Calculated properties

r2SCAN ΔSCF gives a pair made of a substitutional Ga impurity at the Zr site and a substitutional Cl impurity at the O site (GaZr–ClO) in monoclinic zirconium dioxide (P21/c) (charge -2, on the O site with 3 Zr at 2.05 to 2.16 Å, atom: Zr with 6 O at 2.10 to 2.30 Å, 1 Ga at 2.87 Å and 1 Cl at 2.88 Å, 2.1 Å from the defect) (remark: such values missed their lab check, which had only other elements) a Zr 3d core-level binding energy shift from the defect-free crystal of -0.66 eV, an initial-state contribution to the Zr 3d core-level shift relative to the perfect crystal of -0.20 eV and a final-state contribution to the Zr 3d core-level shift relative to the perfect crystal of -0.46 eV.

PBEsol ΔSCF on HSE06 geometries predicts that a Zr atom (bonded to 6 O at 2.01 to 2.47 Å; 4.5 Å from the defect's centre; 6.1 Å into the amorphous Hf0.5Zr0.5O2 from the interface) at interstitial H (charge -1; 3.0 Å into the amorphous Hf0.5Zr0.5O2 from the interface) in a stack of a-Hf0.5Zr0.5O2/a-SiO2 stack (remark: atoms' shifts narrowly missed their lab check; one small model of the interface) has a Zr 3d chemical shift from the average binding energy in the bulk-like region of the amorphous Hf0.5Zr0.5O2 in the absence of the defect of 0.11 eV, an initial-state term of the Zr 3d XPS chemical shift, measured from the mean peak position within the amorphous Hf0.5Zr0.5O2 layer of the model without the defect of 0.14 eV and a Zr 3d final-state shift, referenced to the mean peak position in the interior of the pristine amorphous Hf0.5Zr0.5O2 of -0.03 eV.

r2SCAN ΔSCF predicts that a pair made of a substitutional Zr impurity at the Al site and a substitutional B impurity at the Al site (ZrAl–BAl) in wurtzite aluminum nitride (charge +1, atom: Zr with 5 N at 2.03 to 2.86 Å, part of the defect) (remark: such values missed their lab check, which had only other elements) has a ΔEB(Zr 3d) relative to Zr_Al (q = +1) of -0.02 eV, an initial-state contribution to the Zr 3d core-level shift relative to substitutional Zr on the Al site in charge state +1 of 0.02 eV and a core-hole screening contribution to the Zr 3d binding-energy shift with respect to substitutional Zr_Al with charge +1 of -0.04 eV.

r2SCAN ΔSCF predicts that a Zr atom (bonded to 7 O at 2.04 to 2.49 Å; 2.9 Å from the defect's centre; 2.4 Å into the orthorhombic Hf0.5Zr0.5O2 from the electrode's outer plane that the polarization points towards) at a W vacancy (in the electrode's outer plane that the polarization points towards) in a stack of orthorhombic Hf0.5Zr0.5O2 sandwiched between W(001) electrodes with 6.0 additional O atoms/nm² (remark: atoms' shifts narrowly missed their lab check; one small model of the interface; the stack has a lower, rebuilt form; includes a wider rearrangement of the stack; atoms move off their sites; without the defect, a final state screened by an electron from the metal, up to 1 eV under the poorly screened one; a final state screened by an electron from the metal, up to 1 eV under the poorly screened one) has a Zr 3d core-level shift relative to the same atom in the defect-free structure of 0.76 eV.